Simulation summary

Compound & Space group & Functional & Volume [Å³ per atom] \\
\hline
InTi$_{3}$N & No. 65 & r2SCAN & 15 \\